{"formula": "delafossite CoPdO2", "xc": "r²SCAN", "theoretical density [g/cm³]": 8.01, "energy relative to the most stable decomposition products [meV/atom]": -79, "crystal binding energy relative to isolated atoms [eV/atom]": 4.70, "density of states at the Fermi level [per eV per atom]": 0.12}
{"formula": "TaV2C", "sg": "Cmcm", "xc": "the Boltzmann equation for a metal (on r2SCAN's electron-phonon coupling, with PBEsol's spin-orbit correction)", "electron MFP at 300 K (r²SCAN, incl. SOC correction if any) [nm]": 10.4, "electron-phonon resistivity ρ_e-ph at T = 300 K [μΩ cm]": 15.23, "r2SCAN resistivity of a square wire of width 8 nm at 300 K, including any spin-orbit correction [μΩ cm]": 35.0, "Drude relaxation time at 300 K (r2SCAN, with any spin-orbit correction) [fs]": 21.1, "maximum-to-minimum directional resistivity ratio from r2SCAN with any spin-orbit coupling correction": 1.05, "electrical resistivity due to phonon scattering at 300 K in the direction of highest conductivity (r²SCAN plus any spin-orbit coupling correction) [μΩ cm]": 14.83}
{"formula": "In2V2O7", "sg": "Fd-3m", "xc": "HSE06", "calculated band gap E_g [eV]": 1.9}
{"formula": "Rb3MgH5", "sg": "I4/mcm", "xc": "r2SCAN with independent particles and HSE06's gap, where absorption reaches 1 per μm", "remark": "by direct transitions alone, 0.12 eV above the indirect gap", "absorption onset (α = 1 μm⁻¹) [eV]": 4.16}
{"formula": "Hf2Pd3Hg", "sg": "P4mm", "xc": "r²SCAN", "minimum plasma energy ħω_p over all directions [eV]": 2.71, "plasma frequency maximized over polarization directions [eV]": 3.95, "plasma frequency ω_p along a [eV]": 3.95, "plasma energy along the b direction [eV]": 3.95, "intraband plasma frequency for c-axis polarisation [eV]": 2.71, "square root of the Fermi-surface average of v_F² [10⁵ m/s]": 4.88}
{"formula": "(0 0 1)-oriented TlCu4S3 surface", "sg": "P4/mmm", "xc": "r²SCAN", "work function Φ [eV]": 3.6}
{"formula": "PaSc2Fe", "sg": "Cmcm", "xc": "r²SCAN", "modulus of rigidity (G) [GPa]": 42, "Young's modulus [GPa]": 106}
{"formula": "ZrTeS", "sg": "P-3m1", "case": "temperature: 300", "xc": "Boltzmann equation in r2SCAN+rVV10", "remark": "without scattering by electrons; metallic, and in good metals electrons carry most of the heat; the lattice part leaves out scattering by electrons, so may be too high", "average lattice thermal conductivity at 300 K from the Boltzmann transport equation with r2SCAN [W/(m·K)]": 7.47, "r2SCAN BTE phonon thermal conductivity κ_ph in the direction of poorest heat conduction at 300 K [W/(m·K)]": 0.99, "r2SCAN+rVV10 anisotropy ratio (max/min) of the lattice thermal conductivity at 300 K": 10.8}